shorted metal-ferroelectric-metal structure of Pca2_1 Hf$_{0.5}$Zr$_{0.5}$O$_2$(001) with Ti-terminated TiN(111) as top and bottom electrodes, 8 cation planes thick, ordered alloy, rock-salt TiN strained to fit the film, abrupt single-domain model, polarization counted from cubic fluorite, polarized from bottom to top, with one O moved from the film's outermost layer into the electrode at the top interface, one per 79 Å², neutral cell, planes counted from the interface that the polarization points away from by r²SCAN+rVV10 (remark: not checked against measurements; an electrode reconstructed; the defect may be spread over several sites; the film became distorted at an interface) → shift of the local bands in cation layer 7 caused by the defect, measured from the Fermi energy 0.35 eV, shift of the local bands in cation layer 8 caused by the defect, measured from the Fermi energy 0.15 eV
wurtzite Al$_{0.67}$Sc$_{0.33}$N(0001) capacitor with short-circuited Mo(110) electrodes, 8 cation planes thick, ordered alloy with zigzag chains of the rarer cation, bcc Mo strained to fit the film, abrupt single-domain model, polarized from bottom to top, with one N vacancy in the layer of cation plane 4 from the bottom, one per 83 Å², neutral cell, planes counted from the interface that the polarization points away from by r²SCAN+rVV10 (remark: not checked against measurements) → shift of the local bands in cation layer 7 caused by the defect, measured from the Fermi energy -0.13 eV, shift of the local bands in cation layer 8 caused by the defect, measured from the Fermi energy -0.04 eV